Simulation summary

At the r2SCAN + SOC level, mobile electrons in PbLa₃VO₈ (space group Cmcm, orthorhombic) shows a Seebeck coefficient at 900 K and a carrier concentration of 1e+18 cm⁻³ of -802 μV K⁻¹, a Seebeck coefficient at 900 K and a carrier concentration of 1e+19 cm⁻³ of -604 μV K⁻¹, a Seebeck coefficient at 900 K and a carrier concentration of 1e+20 cm⁻³ of -405 μV K⁻¹ and a Seebeck coefficient at 900 K and a carrier concentration of 1e+21 cm⁻³ of -203 μV K⁻¹.

According to r2SCAN + SOC, p-type carriers in In₂SiS₃ (space group P1̄, triclinic) has a Seebeck coefficient at 900 K and a carrier concentration of 1e+18 cm⁻³ of 694 μV K⁻¹, a Seebeck coefficient at 900 K and a carrier concentration of 1e+19 cm⁻³ of 497 μV K⁻¹, a Seebeck coefficient at 900 K and a carrier concentration of 1e+20 cm⁻³ of 301 μV K⁻¹ and a Seebeck coefficient at 900 K and a carrier concentration of 1e+21 cm⁻³ of 118 μV K⁻¹.

At the HSE06 + SOC level, p-type carriers in BaSrInNbO₆ (space group F4̄3m, cubic) shows a Seebeck coefficient at 900 K and a carrier concentration of 1e+18 cm⁻³ of 858 μV K⁻¹, a Seebeck coefficient at 900 K and a carrier concentration of 1e+19 cm⁻³ of 660 μV K⁻¹, a Seebeck coefficient at 900 K and a carrier concentration of 1e+20 cm⁻³ of 462 μV K⁻¹ and a Seebeck coefficient at 900 K and a carrier concentration of 1e+21 cm⁻³ of 265 μV K⁻¹.

At the HSE06 + SOC level, mobile electrons in BiCuO₂ (space group C2/m, monoclinic) shows a Seebeck coefficient at 900 K and a carrier concentration of 1e+18 cm⁻³ of -536 μV K⁻¹, a Seebeck coefficient at 900 K and a carrier concentration of 1e+19 cm⁻³ of -339 μV K⁻¹ and a Seebeck coefficient at 900 K and a carrier concentration of 1e+20 cm⁻³ of -158 μV K⁻¹.

According to r2SCAN + SOC, mobile electrons in G-La₂Si₂O₇ (space group P2₁/c, monoclinic) (remark: The electrons are so heavy that they may hop rather than move in bands, which the calculation assumes) has a Seebeck coefficient at 900 K and a carrier concentration of 1e+18 cm⁻³ of -871 μV K⁻¹, a Seebeck coefficient at 900 K and a carrier concentration of 1e+19 cm⁻³ of -673 μV K⁻¹, a Seebeck coefficient at 900 K and a carrier concentration of 1e+20 cm⁻³ of -474 μV K⁻¹ and a Seebeck coefficient at 900 K and a carrier concentration of 1e+21 cm⁻³ of -276 μV K⁻¹.

At the r2SCAN + SOC level, holes in TeO3 (space group R-3c) shows a Seebeck coefficient at 900 K and a carrier concentration of 1e+18 cm⁻³ of 862 μV K⁻¹, a Seebeck coefficient at 900 K and a carrier concentration of 1e+19 cm⁻³ of 663 μV K⁻¹, a Seebeck coefficient at 900 K and a carrier concentration of 1e+20 cm⁻³ of 465 μV K⁻¹ and a Seebeck coefficient at 900 K and a carrier concentration of 1e+21 cm⁻³ of 267 μV K⁻¹.

According to r2SCAN + SOC, p-type carriers in Ti₂O(PO₄)₂ (space group P1̄, triclinic) (remark: The holes are so heavy that they may hop rather than move in bands, which the calculation assumes) has a Seebeck coefficient at 900 K and a carrier concentration of 1e+18 cm⁻³ of 808 μV K⁻¹, a Seebeck coefficient at 900 K and a carrier concentration of 1e+19 cm⁻³ of 609 μV K⁻¹, a Seebeck coefficient at 900 K and a carrier concentration of 1e+20 cm⁻³ of 411 μV K⁻¹ and a Seebeck coefficient at 900 K and a carrier concentration of 1e+21 cm⁻³ of 218 μV K⁻¹.

According to HSE06 + SOC, mobile electrons in Ba₃ZrTi₂O₉ (space group P3̄m1, trigonal) has a Seebeck coefficient at 900 K and a carrier concentration of 1e+18 cm⁻³ of -752 μV K⁻¹, a Seebeck coefficient at 900 K and a carrier concentration of 1e+19 cm⁻³ of -554 μV K⁻¹, a Seebeck coefficient at 900 K and a carrier concentration of 1e+20 cm⁻³ of -357 μV K⁻¹ and a Seebeck coefficient at 900 K and a carrier concentration of 1e+21 cm⁻³ of -169 μV K⁻¹.

According to HSE06 + SOC, p-type carriers in CaPtF₆ (space group R3̄, rhombohedral) (remark: The holes are so heavy that they may hop rather than move in bands, which the calculation assumes) has a Seebeck coefficient at 900 K and a carrier concentration of 1e+18 cm⁻³ of 852 μV K⁻¹, a Seebeck coefficient at 900 K and a carrier concentration of 1e+19 cm⁻³ of 653 μV K⁻¹, a Seebeck coefficient at 900 K and a carrier concentration of 1e+20 cm⁻³ of 455 μV K⁻¹ and a Seebeck coefficient at 900 K and a carrier concentration of 1e+21 cm⁻³ of 252 μV K⁻¹.

At the r2SCAN + SOC level, holes in Sc4Ti3O12 (space group P1) shows a Seebeck coefficient at 900 K and a carrier concentration of 1e+18 cm⁻³ of 828 μV K⁻¹, a Seebeck coefficient at 900 K and a carrier concentration of 1e+19 cm⁻³ of 630 μV K⁻¹, a Seebeck coefficient at 900 K and a carrier concentration of 1e+20 cm⁻³ of 432 μV K⁻¹ and a Seebeck coefficient at 900 K and a carrier concentration of 1e+21 cm⁻³ of 234 μV K⁻¹.

At the HSE06 + SOC level, mobile electrons in double perovskite Ba₂ZnMoO₆ shows a Seebeck coefficient at 900 K and a carrier concentration of 1e+18 cm⁻³ of -780 μV K⁻¹, a Seebeck coefficient at 900 K and a carrier concentration of 1e+19 cm⁻³ of -581 μV K⁻¹, a Seebeck coefficient at 900 K and a carrier concentration of 1e+20 cm⁻³ of -384 μV K⁻¹ and a Seebeck coefficient at 900 K and a carrier concentration of 1e+21 cm⁻³ of -191 μV K⁻¹.

At the HSE06 + SOC level, p-type carriers in WTe₂ (space group P6̄m2, hexagonal) shows a Seebeck coefficient at 900 K and a carrier concentration of 1e+18 cm⁻³ of 442 μV K⁻¹, a Seebeck coefficient at 900 K and a carrier concentration of 1e+19 cm⁻³ of 396 μV K⁻¹, a Seebeck coefficient at 900 K and a carrier concentration of 1e+20 cm⁻³ of 208 μV K⁻¹ and a Seebeck coefficient at 900 K and a carrier concentration of 1e+21 cm⁻³ of 75 μV K⁻¹.

According to HSE06 + SOC, electrons in Mg6GeO8 (space group Fm-3m) has a Seebeck coefficient at 900 K and a carrier concentration of 1e+18 cm⁻³ of -508 μV K⁻¹, a Seebeck coefficient at 900 K and a carrier concentration of 1e+19 cm⁻³ of -312 μV K⁻¹ and a Seebeck coefficient at 900 K and a carrier concentration of 1e+20 cm⁻³ of -135 μV K⁻¹.

At the HSE06 + SOC level, p-type carriers in Mg₂SiO₄ (space group Fd3̄m, cubic) shows a Seebeck coefficient at 900 K and a carrier concentration of 1e+18 cm⁻³ of 930 μV K⁻¹, a Seebeck coefficient at 900 K and a carrier concentration of 1e+19 cm⁻³ of 732 μV K⁻¹, a Seebeck coefficient at 900 K and a carrier concentration of 1e+20 cm⁻³ of 533 μV K⁻¹ and a Seebeck coefficient at 900 K and a carrier concentration of 1e+21 cm⁻³ of 335 μV K⁻¹.

At the HSE06 + SOC level, mobile electrons in Cu₂MgSiTe₃S (space group Cm, monoclinic) shows a Seebeck coefficient at 900 K and a carrier concentration of 1e+18 cm⁻³ of -588 μV K⁻¹, a Seebeck coefficient at 900 K and a carrier concentration of 1e+19 cm⁻³ of -393 μV K⁻¹, a Seebeck coefficient at 900 K and a carrier concentration of 1e+20 cm⁻³ of -216 μV K⁻¹ and a Seebeck coefficient at 900 K and a carrier concentration of 1e+21 cm⁻³ of -107 μV K⁻¹.

According to r2SCAN + SOC, mobile electrons in huntite CaMg₃(CO₃)₄ has a Seebeck coefficient at 900 K and a carrier concentration of 1e+18 cm⁻³ of -786 μV K⁻¹, a Seebeck coefficient at 900 K and a carrier concentration of 1e+19 cm⁻³ of -588 μV K⁻¹, a Seebeck coefficient at 900 K and a carrier concentration of 1e+20 cm⁻³ of -391 μV K⁻¹ and a Seebeck coefficient at 900 K and a carrier concentration of 1e+21 cm⁻³ of -204 μV K⁻¹.